## Rb3InSb2 (space group Ibam, No. 72)
HSE results
theoretical band gap: 1.22 eV